Within rev-vdW-DF2, the reaction Rh(MeCp)(chd)* → Rh(cyclo[C(CH2)CHCHCHCH])(chd)* + H* on Rh(111) precovered with 1.3 (MeCp) per nm² (1.57 nm² cell, chd: 1,3-cyclohexadiene) is found to have a stretched C-H bond length in the TS geometry (bond breaking) of 1.44 Å, an imaginary frequency of the transition state (magnitude, rigid slab) of 842 1/cm, a net Bader charge of the adsorbate at the transition state of 0.01 e and a ZPE correction to the forward barrier of -0.16 eV.